| crystal | space group | functional | remark | result |
|---|---|---|---|---|
| LiRuAs2O6 | R3 | hybrid DFT (HSE06) | not the ground state; doubtful | directional harmonic mean hole mass ⟨1/m_h*⟩⁻¹ 5.025 mₑ; maximum local spin moment 1.740 μB |
| InB3N4 | P-43m | DFT (LDA) | doubtful | directional harmonic mean hole mass ⟨1/m_h*⟩⁻¹ 0.972 mₑ |
| LiYSSe | R3m | DFT (PBEsol) | - | directional harmonic mean hole mass ⟨1/m_h*⟩⁻¹ 0.759 mₑ; modulus of rigidity (Hill average) 29.48 GPa; E_Hill 73.57 GPa; second-order elastic constant C11 108.0 GPa; second-order elastic constant C12 30.91 GPa |
| Na2InSbI3Br3 | P1 | TASK | - | directional harmonic mean hole mass ⟨1/m_h*⟩⁻¹ 0.441 mₑ |
| AgAlGeS4 | I-4 | DFT (PBEsol) | - | directional harmonic mean hole mass ⟨1/m_h*⟩⁻¹ 1.212 mₑ; modulus of rigidity (Hill average) 18.85 GPa; E_Hill 48.67 GPa; second-order elastic constant C11 55.80 GPa; second-order elastic constant C12 20.87 GPa |
| Ba2Sr4ZrO8 | I4/mmm | r2SCAN+D3(BJ) | - | directional harmonic mean hole mass ⟨1/m_h*⟩⁻¹ 0.857 mₑ; ω_max(Γ) of the simulation cell 567.3 cm-1; energy of mixing ΔE_mix (reference states: Sr6ZrO8 and Ba6ZrO8, both in space group Fm-3m) 37.24 meV atom⁻¹ |
| RbCsY2Se4 | P-6m2 | DFT (LDA) | - | directional harmonic mean hole mass ⟨1/m_h*⟩⁻¹ 0.532 mₑ |
| Na2Cu2SSe | Amm2 | TASK | doubtful | directional harmonic mean hole mass ⟨1/m_h*⟩⁻¹ 0.570 mₑ |
| HgZn3SeTe3 | Amm2 | MS0 | - | directional harmonic mean hole mass ⟨1/m_h*⟩⁻¹ 0.131 mₑ |
| Fr2LaInI6 | Fm-3m | DFT (PBEsol) | - | directional harmonic mean hole mass ⟨1/m_h*⟩⁻¹ 0.384 mₑ |
| AgAlSO5 | C2/c | DFT (r2SCAN) | - | directional harmonic mean hole mass ⟨1/m_h*⟩⁻¹ 4.008 mₑ |
| K2NaLiSSe | Pmm2 | DFT (r2SCAN) | doubtful | directional harmonic mean hole mass ⟨1/m_h*⟩⁻¹ 1.380 mₑ |
| CSi9 | I-4 | MS1 | - | directional harmonic mean hole mass ⟨1/m_h*⟩⁻¹ 0.388 mₑ |
| Be2Al2Si2P3N3 | P1 | hybrid DFT (HSE06) | doubtful | directional harmonic mean hole mass ⟨1/m_h*⟩⁻¹ 0.725 mₑ |
| SbAsN6 | R3 | BLYP+D3(BJ)+SOC | - | directional harmonic mean hole mass ⟨1/m_h*⟩⁻¹ 0.565 mₑ; modulus of rigidity (Hill average) 45.35 GPa; E_Hill 118.0 GPa; second-order elastic constant C11 117.1 GPa; second-order elastic constant C12 79.33 GPa |
| Cs2Li2MgZnS4 | C222 | DFT (r2SCAN) | doubtful | directional harmonic mean hole mass ⟨1/m_h*⟩⁻¹ 1.765 mₑ |
| CsRbN3I | P4212 | DFT (r2SCAN) | doubtful | directional harmonic mean hole mass ⟨1/m_h*⟩⁻¹ 3.995 mₑ |
| CdHgZnSe3 | P3m1 | DFT (r2SCAN) | - | directional harmonic mean hole mass ⟨1/m_h*⟩⁻¹ 0.130 mₑ |
| RbGeSbBr6 | P312 | MS-B86bl | doubtful | directional harmonic mean hole mass ⟨1/m_h*⟩⁻¹ 6.557 mₑ |
| Mg2CdHgS2Se2 | Pmm2 | DFT (r2SCAN) | doubtful | directional harmonic mean hole mass ⟨1/m_h*⟩⁻¹ 0.448 mₑ |
| Zn2ScGa3O8 | R-3m | DFT (r2SCAN) | - | directional harmonic mean hole mass ⟨1/m_h*⟩⁻¹ 1.505 mₑ |
| CaCd2C3N6 | C2/m | DFT (LDA) | - | directional harmonic mean hole mass ⟨1/m_h*⟩⁻¹ 1.295 mₑ; modulus of rigidity (Hill average) 20.62 GPa; E_Hill 57.92 GPa; ω_max(Γ) of the simulation cell 2082 cm-1; energy of mixing ΔE_mix (reference states: CdCN2 and CaCN2, both in space group R-3m) -0.585 meV atom⁻¹; ν_H 0.405 |
| KCd2InSe4 | I-42m | DFT (r2SCAN) | - | directional harmonic mean hole mass ⟨1/m_h*⟩⁻¹ 0.474 mₑ |
| TiSi3C4 | R3m | DFT (LDA) | - | directional harmonic mean hole mass ⟨1/m_h*⟩⁻¹ 0.748 mₑ |